First-principles data

Formula & Space group & Case & Functional & Remark & Result \\
\hline
B4 Ta3 & Immm, no. 71 & Ru at the Ta position (Ru$_{\mathrm{Ta}}$) (7-fold site), 1 out of 15 & HISS & - & average DOS within approximately ±0.4 eV of the Fermi level 0.231 states/eV per atom \\
(10$\bar{1}$0)-oriented Cl2 Fr1 I1 surface & R$\bar{3}$m, no. 166 & slab thickness = 10.9 Å & LAK & - & calculated minimum direct energy gap 2.791 eV \\
Au1 La2 Ni3 Pd3 & Cm, no. 8 & - & hybrid DFT (HSE06) & - & mean atomic volume 17.4 Å³/atom \\
Cl2 Cs1 F2 K1 & I4mm, no. 107 & neutral vacancy on the Cs sublattice (V$_{\mathrm{Cs}}$), 30 atoms per supercell & DFT (r2SCAN) & - & total magnetization of the cell 1 μ_B; largest single-site spin moment (m$_{max}$) 0.117 μ_B \\
(100)-oriented Mg1 N4 Zr3 surface & I4/mmm, no. 139 & slab thickness = 4.5 Å & DFT (r2SCAN) & - & average nearest-neighbor distance 2.171 Å; extent of the slab's atomic coordinates along the surface normal 2.428 Å; minimum distance between any two atoms 2.088 Å \\
alpha′-Ag3In & Pm-3m & Ga substituting for In, 1 in 8 & DFT-LDA & doubtful & average DOS within approximately ±0.4 eV of the Fermi level 0.334 states/eV per atom \\
(110)-oriented Cu1 Ir1 Pd1 Ti1 surface & F$\bar{4}$3m, no. 216 & slab thickness = 8.5 Å & rev-vdW-DF2 & doubtful: it includes the strain energy of another functional's geometry & surface energy per unit area 2.15 J/m^2 \\
Fr2 I4 Sn1 & - & (100)-oriented film, film thickness ~9 Å, plane indexed on the ordered lattice, Cl replacing the outermost I atoms & DFT (PBEsol) & - & average nearest-neighbor distance 3.207 Å; z$_{max}$ − z$_{min}$ of the atomic positions 5.870 Å; distance from a substituted site to the nearest host atom in the film 2.774 Å \\
Ge1 W3 & Pm$\bar{3}$n, no. 223 & neutral H interstitial (H$_{\mathrm{i}}$), W-rich environment, 32 atoms per supercell & DFT (PBEsol) & - & defect formation energy 1.13 eV \\
Ge3 Si5 Ta2 Ti2 & C2, no. 5 & neutral vacancy on the Ti sublattice (V$_{\mathrm{Ti}}$) (next to 4 Ge, 6 Si and 4 Ta), 24 atoms per supercell & WC & - & average DOS within approximately ±0.4 eV of the Fermi level 0.321 states/eV per atom \\
tolovkite (IrSbS) & P2$_1$3, no. 198 & (001) face, slab thickness = 6.0 Å & TASK & - & valence band maximum below the vacuum level 4.89 eV \\
U2Ir2In & P4/mbm & - & hybrid DFT (HSE06) & - & magnetic moment per atom 0.82 μB/atom \\
Pt1 Sr1 Zn1 & P6$_3$/mmc, no. 194 & - & hybrid DFT (HSE06) & doubtful: it includes the strain energy of another functional's geometry & heat of formation -0.74 eV per atom \\
calcite-type TiBO$_3$ & - & neutral N interstitial (N$_{\mathrm{i}}$), 40-atom supercell, referenced to the pure elements & DFT (r2SCAN) & doubtful: the reference from which the result counts may be unsound & defect formation energy 1.38 eV \\
Al1 As6 Ga6 Sb1 & R3m, no. 160 & neutral interstitial Sb (Sb$_{\mathrm{i}}$), 42-atom supercell, referenced to the pure elements & DFT-LDA & doubtful: it includes the strain energy of another functional's geometry & defect formation energy 3.57 eV \\
B1 Cr1 F6 In1 & P1, no. 1 & - & DFT (r2SCAN) & - & lattice parameter along the a axis 4.808 Å; b-axis lattice constant 5.526 Å; lattice parameter c 5.888 Å \\